Calculated properties

V2NiRh [Cmcm], +1% uniaxial strain along [100] / DFT-PBEsol / cell volume per atom 12.4 A^3/atom